First-principles data

[DD-PBE0 on HSE06 geometries] beta-Ga₂O₃, iron-zinc pair (Fe_Ga–Zn_Ga), charge -1, spin 5/2, on the Ga site with 4 O at a mean 1.84 Å and the Ga site with 6 O at a mean 2.00 Å, about C1 symmetry, nucleus: Fe with 6 O at 1.88 to 2.17 Å, part of the defect and with the most spin (remark: transition-metal guests' couplings missed their lab check; the orbital term is left out, and may be large): ⁵⁷Fe isotropic HFC constant = -20.4 MHz, anisotropic ⁵⁷Fe hyperfine coupling constant b (A∥ = a + 2b) = 0.08 MHz